Calculated properties

Within ωB97X-D3(BJ), the reactant complex of the gas-phase ligand exchange SiH2Cl2 + Si(CH3)3(N(CH3)2) → SiHCl2N(CH3)2 + SiH(CH3)3 (singlet) is found to have an entropy difference ΔS vs. free reactants (298 K, 1 bar) of -193.5 J/(mol K) and a Hirshfeld group charge Q of the atoms originating from the first reactant of -0.19 e.
Within r²SCAN on r²SCAN+rVV10 geometries, a Ti atom (bonded to 4 Cl, and to O of the surface) of intact adsorbed TiCl4 on OH-terminated anatase TiO₂(001) (4.7 terminal OH nm⁻²) (coverage 0.78 per nm²) (remark: the real surface's full reconstruction is left out; a bond of the surface opens) is found to have a net Bader charge of the titanium atom in the ground state of 2.09 e.
Within DD-PBE0 on HSE06 geometries, O-site C in beta-gallium oxide (charge -1, spin 1/2, on the O site with 3 Ga at a mean 1.87 Å, about Cs symmetry, nucleus: O with 3 Ga at 1.84 to 1.95 Å, 2.77 Å from the atom with the most spin) is found to have a ¹⁷O isotropic hyperfine coupling constant of -31.0 MHz, a ¹⁷O anisotropic hfi parameter (A∥ − a)/2 of -6.76 MHz, an oxygen-17 quadrupole coupling constant (QCC) of 6.58 MHz and a Voronoi spin population of the atom of 0.047 electrons.
a single oxygen vacancy flanked by 2 N that substitute for 2 O, near the interface of amorphous HfO₂ on amorphous SiO₂ (1.2 Å into the amorphous HfO2 from interface 1) was studied in HSE06 (remark: one site in one model; involves a charge at which two N have bonded as N2 or its anion; the defect moves or rebonds away from this site; this method missed its lab check), where its isotropic part of the 14N hyperfine tensor at the atom with the largest spin, charge state +5 equals 13.1 MHz.
rutile TiO2 with 1 Y for Ti and 1 Sb for Ti in 16 formula units (lowest arrangement found, stress-free, space group Cm) was studied in r²SCAN+rVV10 (remark: not checked against measurements; the rutile cell can't hold a distortion that may lower it), where its ECN of Y equals 6, its largest yttrium shift from the ideal position equals 0.15 Å, its average length of the bonds to antimony equals 1.980 Å, its minimum first-shell bond length R_min of Sb equals 1.953 Å, its ECN of Sb equals 6 and its largest antimony shift from the ideal position equals 0.01 Å.
Within PBEsol ΔSCF on HSE06 geometries, a Ga atom (bonded to 5 O at 1.85 to 2.13 Å; 2.7 Å from the defect's centre; 4.3 Å into the amorphous InGaZnO4 from the interface) at an O vacancy with added F (charge +1; 1.9 Å into the amorphous InGaZnO4 from the interface) in a stack of model 2 of an amorphous SiO₂ film on amorphous InGaZnO₄ (remark: atoms' shifts narrowly missed their lab check; one small model of the interface) is found to have a Ga 2p XPS peak shift toward higher binding energy from the average position inside the amorphous InGaZnO₄ before the defect is introduced of 0.65 eV, an initial-state part of ΔEB(Ga 2p) w.r.t. the mean EB of interior sites in amorphous InGaZnO₄ with the defect absent of 0.69 eV and a ΔBE(Ga 2p), final-state component, w.r.t. avg. BE inside defect-free a-InGaZnO₄ of -0.04 eV.
Within PBEsol, the band of the symmetric C-H stretch of CH2 bonded to C and Rh (mixed with the antisymmetric C-H stretch of CH3 bonded to C; symmetric C-H stretch of CH3 bonded to C; one mode per cell) at the reacting site after the step ZnEt2 → ZnEt* + Et* on adsorbate-free Rh(111) (1.0 nm² cell) (remark: such values missed their lab check in r2SCAN+rVV10; the product may have lower forms) is found to have a harmonic vibrational wavenumber ν̃ of 2931 cm⁻¹.
Within r2SCAN, a B–vacancy defect pair (B_C–v_Si) in 4H-silicon carbide (on the hexagonal site of Si and the quasi-cubic site of C, net spin 0 μB at charge +3 and 1 μB at charge +2) (remark: it has rearranged away from the named sites; the spin is unsure; may be a broken-symmetry spin state; one charge is never the lowest (negative U); such energies were too low in their lab check) is found to have a vertical emission energy for radiative capture of an electron by the defect in charge state +3 of 2.07 eV and a vertical excitation energy from the VBM to the defect level, initial charge state +3 of 0.53 eV.
One impact of a neutral 25 eV Ar atom on clean (111) surface of aluminum (incident along the normal, aimed at a point 0.1 Å from the highest Al atom, on a line that passes 0.10 Å from Al at the top and 1.54 Å from Al 2.5 Å below the top, slab at 0 K) was studied in r2SCAN (remark: not checked against measurements; one trajectory, not a mean), where its total-energy difference, final state (relaxed slab, departed species at rest) minus initial state (undisturbed slab, free projectile) equals 3.16 eV.
the gas-phase reaction RuHCl₃ + H₂ → RuH₂Cl₂ + HCl was studied in PW6B95-D3(BJ)//ωB97X-D3(BJ) (remark: the same calculation in ωB97M-V missed its lab check on transition metals' reaction enthalpies; a ground state's spin is unsure), where its ΔHr(T = 298 K) equals 0.5 kJ/mol.
β-phase Ga₂O₃ (C2/m) doped on Ga sites to P/(P + Ga) = 1.67 at.% (6.3×10²⁰ P atoms/cm³) (periodic array of neutral dopants, site beside 4 O, at the undoped r2SCAN lattice, site symmetry m, no spin-orbit coupling) was studied in r2SCAN (remark: the same calculation in HSE06 missed its lab check), where its computed energy gap change of the dopant-free host with an equal number of excess electrons in a homogeneous neutralizing background equals -0.016 eV, its optical bandgap increase of the undoped host with as many excess electrons in a homogeneous neutralizing background equals 1.210 eV, its optical effective mass for the same electron doping modelled by a uniform neutralising background instead of dopants equals 0.456 m0 and its unscreened Drude plasma energy with the dopants replaced by jellium at the same free-electron density equals 1.96 eV.
Within r²SCAN+rVV10 with HSE06 band edges, Al-site Cd in In₃AlAs₄ (space group P4̄3m) (an ordered alloy) (remark: this method missed its lab check) is found to have a highest stable charge state of 0.00 e and a q_min (lowest stable charge state) of -1 e.
Within HSE06, Nb on W's site beside O on Se's site in free-standing monolayer 2H-WSe2 (remark: depends on the cell's size; the carrier is lower when delocalised; such values missed their lab check) is found to have a (0/+) CTL above the VBM of -0.28 eV, a (0/+) CTL below the CBM of 2.35 eV and a position of the +1/0 defect transition level relative to E_vac of -5.75 eV.
An O atom (bonded to 4 Zn; 3.71 Å from the defect) at an O vacancy holding one H (charge -1; as H on metal; the missing O was bonded to 1 Ga and 2 Zn; nearest metals Ga at 1.6 Å, Zn at 1.7 Å, Zn at 2.3 Å, Zn at 3.1 Å and Zn at 3.2 Å) in non-crystalline In–Ga–Zn oxide with [In]:[Ga]:[Zn] = 1:1:4 was studied in LAK on r²SCAN geometries (remark: such values missed their lab check; a learned potential made the glass; metals trap two of the electrons, and in HSE06 such forms are almost never as stable as charge +1), where its ¹⁷O quadrupolar coupling constant C_Q equals -2.08 MHz.
Within RPBE on r²SCAN geometries, vacancy-mediated migration of Ni in RuTi (space group Pm3̄m) (on Ti's site, paired with a vacancy of Ti) (remark: not checked against measurements; an upper bound; activation energies built on it missed their lab check) is found to have an activation energy for migration in three dimensions of 2.44 eV and a highest transition-state energy among the impurity hops, referenced to the ground-state impurity–vacancy complex of 2.03 eV.
Se-site B in MgZn₇Se₈ (space group F4̄3m) (an ordered alloy, on the 16e site with 4 Zn neighbours at a mean 2.47 Å, in the growth that favours it most, with chemical potentials relative to the elements of -0.01 eV for B and -1.7 eV for Se) was studied in r²SCAN with HSE06 band edges (remark: not checked against measurements), where its formation energy for EF in the middle of the band gap equals 4.23 eV.
the surface reaction CHCHCHCHC_ads → CHCHCHC_ads + CH_ads over Pt(111) was studied in RPBE//rev-vdW-DF2 (remark: not checked against measurements), where its ΔE of reaction with adsorbates at infinite separation equals -0.15 eV.
Within HSE06-D3(BJ)//r²SCAN+rVV10, the ligand transfer F* + Sn(acac)2 → acac* + SnF(acac), which hands acac to a top Sc atom (originally bonded to 5 F) on ScF3(100) at its fivefold site (1.62 nm² cell) (remark: not checked against measurements) is found to have a ΔE from separated reactants to adsorbed products, prior to desorption of -1.82 eV and an E_rxn for the most stable form of the surface found, isolated reactants to isolated products of -1.16 eV.
The recoil ejection of F from the surface of initially bare TiN(100), then modified (N replaced by 3 F: 1.4 per nm²) (kick along the outward normal to the F atom, which has 5 F-Ti bonds to the surface and lies 2.01 Å below the highest atom, 0.71 nm² cell at 0 K, one trajectory after a recoil of 9.946 eV) was studied in r²SCAN molecular dynamics, where its maximum restoring force F_max on F equals 4.34 eV/Å, its upward displacement of the F atom at maximum force equals 1.34 Å, its outgoing angle θ_out measured from the normal as the F gets clear of the surface equals 0 °, its lateral KE of the ejected F as it comes clear equals 0.00 eV, its lattice kinetic energy as the departing F atom clears the slab equals 1.08 eV and its largest displacement of any substrate atom when the fluorine atom breaks free of the surface equals 1.33 Å.
layered hexagonal (held flat) Zn0.67Mg0.33O with Si on 4.17% of the cation sites and compensating vacancies on 4.17% of the cation sites (stress-free, one quasi-random Zn28Mg16Si2O48 cell) was studied in HSE06 on r²SCAN+rVV10 geometries (remark: not checked against measurements), where its ΔE relative to wurtzite equals 50.5 meV per formula unit.
Solute Si atoms in molybdenum phosphide (space group P6̄m2) (rich limits set by the pure elements or spontaneous vacancies, ignoring other compounds) was studied in r2SCAN (remark: not checked against measurements), where its equilibrium Ea for interstitial diffusion from the ground-state site, Mo-rich equals 6.37 eV and its equilibrium Ea for interstitial diffusion from the ground-state site, P-rich equals 4.96 eV.
Within r²SCAN + T-matrix, Sb-site N in zincblende gallium antimonide (neutral) (remark: not checked against measurements) is found to have a lowest frequency of resonant phonon scattering, identified from phase shifts, sharp or broad of 2.6 THz.
H loss from SiH₂Br₂* to give SiHBr₂* and H* on the Si-terminated (101̄1) facet of hexagonal-phase MoSi₂ was studied in harmonic transition-state theory on RPBE//rev-vdW-DF2 (remark: the surface itself rearranges; a bond is so stretched that an adsorbate may be little more than its pieces; the saddle is mainly another motion than the bond's breaking; further bonds break past the saddle), where its log10(k_rev/s⁻¹) at 300 °C, per site at unit coverages equals 5.0.
An O atom (bonded to 1 In, 1 Ga and 1 Zn; 2.87 Å from the defect) at interstitial H (charge -1; as H on metal; nearest metals Zn at 1.7 Å, Ga at 1.9 Å, Zn at 2.4 Å, Ga at 2.5 Å and In at 3.4 Å) in amorphous In-Ga-Zn oxide (In:Ga:Zn = 1:2:1) was studied in r2SCAN (remark: not checked against measurements; a learned potential made the glass; usually not the lowest form at this charge; without the cell's charged background, about 0.2 eV higher per unit of positive charge; with the core hole its sign may differ), where its O 1s binding energy shift without final-state effects, relative to the O average in the defect-free film equals -0.11 eV and its initial-state chemical shift of the O 1s XPS binding energy from the same atom's defect-free value equals -0.16 eV.